First-principles data

Ag3Cd2BiO6 [#12] was studied in PBEsol, where its density of states within about 0.4 eV of the Fermi level equals 0.243 states/eV per atom, its shear modulus (Hill average) equals 21.52 GPa, its Young's modulus (Hill average) equals 60.29 GPa, its Poisson's ratio (Hill average) equals 0.401, its longitudinal speed of sound in a polycrystal equals 4.133 km/s and its transverse speed of sound in a polycrystal equals 1.683 km/s.
Within rev-vdW-DF2, a carbon-on-nitrogen substitution (C_N) in ZrNb2N3 [#155] (4.17% C doping) is found to have a density of states within about 0.4 eV of the Fermi level of 0.344 states/eV per atom.
indium bismuthide (InBi) [#129] was studied in HISS (remark: doubtful: it relaxed to a cell whose proportions differ from the given one's by over 8%), where its density of states within about 0.4 eV of the Fermi level equals 0.223 states/eV per atom.
A neutral tantalum-on-niobium antisite defect (Ta_Nb) in Ca3TaNb3N8 [#166] (30-atom host supercell) was studied in HSE06, where its density of states within about 0.4 eV of the Fermi level equals 0.198 states/eV per atom.
Within r2SCAN+rVV10, a neutral missing nickel atom (Va_Ni) (site 3 of 5) in VNi14Ga [#123] (32-atom host supercell) (remark: doubtful) is found to have a density of states within about 0.4 eV of the Fermi level of 1.003 states/eV per atom, a spin polarisation near the Fermi level of -61.75 %, a net spin moment of the cell of 12.72 μB and a largest spin moment on one atom of 0.977 μB.
Nb5WC2N4 [Imm2] was studied in TM, where its density of states within about 0.4 eV of the Fermi level equals 0.326 states/eV per atom.
Within HSE06, Sr2Ni2As2N [P-1] is found to have a density of states within about 0.4 eV of the Fermi level of 0.428 states/eV per atom.
Within HSE06, a cadmium-on-niobium substitution (Cd_Nb) (8-fold site) in γ-pentaniobium trisilicide (1/20 substitution) is found to have a density of states within about 0.4 eV of the Fermi level of 0.476 states/eV per atom.
A neutral oxygen interstitial defect (O_i) in Fe3Co [#139] (32-atom host supercell) was studied in PBEsol, where its density of states within about 0.4 eV of the Fermi level equals 0.835 states/eV per atom, its spin polarisation near the Fermi level equals -0.93 %, its net spin moment of the cell equals 70.31 μB and its largest spin moment on one atom equals 2.666 μB.
Within LDA, a neutral antimony-on-tellurium antisite defect (Sb_Te) (site 1 of 2) in Y6Si2SbTe3 [#2] (36-atom host supercell) is found to have a density of states within about 0.4 eV of the Fermi level of 0.221 states/eV per atom.
A neutral missing titanium atom (V_Ti) in Ti2NbAl3 [#65] (36-atom host supercell) was studied in HSE06, where its density of states within about 0.4 eV of the Fermi level equals 0.528 states/eV per atom.
A neutral missing zirconium atom (V_Zr) (13-fold site) in Zr6RhAs2 [#157] (27-atom host supercell) was studied in HSE06, where its density of states within about 0.4 eV of the Fermi level equals 0.654 states/eV per atom.